First-principles data

α-cristobalite SiO2(101) with 4.9 single silanols per nm², C atom (in C7H19HfN2O; bonded to 2 H, N and C; one of 2 alike) of the adsorbed product of the step O-Hf(NEtMe)3* + MeOH → O-Hf(NEtMe)2(OMe)* + HNEtMe (earlier: Hf(NEtMe)4 binds at O-H and loses NEtMe as HNEtMe), coverage 0.61 per nm² | HSE06 ΔSCF on r2SCAN+rVV10 geometries (remark: its lab check passed, but had no case like this; the product may have lower forms) | carbon 1s ionisation energy referred to the adsorbate-free surface's vacuum level after calibration against a single measured line 290.58 eV